Simulation summary

Within DFT-r2SCAN, the recoil ejection of Si from the surface of Si(111), with one H on each top Si atom, then modified (added HCl: 2.6 per nm²) (kick along the outward normal to the Si atom and not to its ligands, which has 1 Si-Si and 3 Si-Cl bonds to the surface or its ligands and lies 0.82 Å below the highest atom, 1.15 nm² cell at 0 K) (remark: Bader's method divides the host's own bonds unreliably) is found to have a QTAIM charge of the kicked Si atom prior to the kick of 1.85 e and a mean Bader charge on the bonded Si neighbors before the kick of 0.08 e.